DFT results

crystal & symmetry & functional & result \\
\hline
Li$_{2}$TeO$_{3}$ & P$\bar{1}$, triclinic & r²SCAN+rVV10 & Te 5s PDOS per atom integrated over occupied states 1.2; DOS-weighted average of E − E$_{VBM}$ over occupied Te 5s states -7.80 eV; Te 5p PDOS per atom integrated over occupied states 2.0; DOS-weighted average of E − E$_{VBM}$ over occupied Te 5p states -3.78 eV; O 2p PDOS per atom integrated over occupied states 5.1; DOS-weighted average of E − E$_{VBM}$ over occupied O 2p states -2.06 eV \\
LiSrSmS$_{3}$ & C2/m, monoclinic & r²SCAN & Sm 5d PDOS per atom integrated over occupied states 1.9; S 3p PDOS per atom integrated over occupied states 5.1; DOS-weighted average of E − E$_{VBM}$ over occupied S 3p states -1.61 eV \\
Pr$_{7}$Pt$_{3}$ & P6$_{3}$mc, hexagonal & r²SCAN & Pr 5d PDOS per atom integrated over occupied states 2.2; occupied Pr 5d band center relative to the Fermi level -1.63 eV; Pt 5d PDOS per atom integrated over occupied states 8.9; occupied Pt 5d band center relative to the Fermi level -3.55 eV \\
Zr4MnGa3 & Pmm2 & r²SCAN & Ga 4p PDOS per atom integrated over occupied states 2.5; occupied Ga 4p band center relative to the Fermi level -2.29 eV \\
HfCo5 & P6/mmm & r²SCAN & Hf 5d PDOS per atom integrated over occupied states 3.2; occupied Hf 5d band center relative to the Fermi level -2.89 eV; Co 3d PDOS per atom integrated over occupied states 7.8; occupied Co 3d band center relative to the Fermi level -2.90 eV \\
SrCo$_{2}$V$_{2}$O$_{8}$ & I4$_{1}$cd, tetragonal & r²SCAN+U & Co 3d PDOS per atom integrated over occupied states 7.1; DOS-weighted average of E − E$_{VBM}$ over occupied Co 3d states -2.55 eV; V 3d PDOS per atom integrated over occupied states 2.9; DOS-weighted average of E − E$_{VBM}$ over occupied V 3d states -3.88 eV; O 2p PDOS per atom integrated over occupied states 5.0; DOS-weighted average of E − E$_{VBM}$ over occupied O 2p states -3.09 eV \\
LaTaGe$_{3}$ & P6$_{3}$/mmc, hexagonal & r²SCAN & Ge 4s PDOS per atom integrated over occupied states 1.3; occupied Ge 4s band center relative to the Fermi level -9.11 eV; Ge 4p PDOS per atom integrated over occupied states 2.7; occupied Ge 4p band center relative to the Fermi level -3.33 eV \\
LaPd$_{2}$Zn$_{9}$ & I4$_{1}$/amd, tetragonal & r²SCAN & Zn 3d PDOS per atom integrated over occupied states 10; occupied Zn 3d band center relative to the Fermi level -7.43 eV \\
ZnInON & Pca2$_{1}$, orthorhombic & r²SCAN & O 2p PDOS per atom integrated over occupied states 5.2; DOS-weighted average of E − E$_{VBM}$ over occupied O 2p states -3.33 eV; N 2p PDOS per atom integrated over occupied states 4.4; DOS-weighted average of E − E$_{VBM}$ over occupied N 2p states -2.02 eV \\
Ti$_{6}$InAl & P$\bar{6}$m2, hexagonal & r²SCAN & Ti 3d PDOS per atom integrated over occupied states 2.9; occupied Ti 3d band center relative to the Fermi level -1.16 eV; In 5s PDOS per atom integrated over occupied states 1.2; occupied In 5s band center relative to the Fermi level -6.39 eV; In 5p PDOS per atom integrated over occupied states 2.7; occupied In 5p band center relative to the Fermi level -2.48 eV \\
Fr$_{2}$K$_{5}$O$_{2}$Cl$_{3}$ & I4/mmm, tetragonal & r²SCAN+rVV10 & K 3p PDOS per atom integrated over occupied states 6.0; DOS-weighted average of E − E$_{VBM}$ over occupied K 3p states -13.80 eV; O 2p PDOS per atom integrated over occupied states 5.4; DOS-weighted average of E − E$_{VBM}$ over occupied O 2p states -0.46 eV; Cl 3p PDOS per atom integrated over occupied states 5.8; DOS-weighted average of E − E$_{VBM}$ over occupied Cl 3p states -4.05 eV \\
CuRu3O12 & R3c & r²SCAN+U & Cu 3d PDOS per atom integrated over occupied states 9.4; DOS-weighted average of E − E$_{VBM}$ over occupied Cu 3d states -2.70 eV; Ru 4d PDOS per atom integrated over occupied states 5.1; DOS-weighted average of E − E$_{VBM}$ over occupied Ru 4d states -7.35 eV; O 2p PDOS per atom integrated over occupied states 4.6; DOS-weighted average of E − E$_{VBM}$ over occupied O 2p states -4.54 eV \\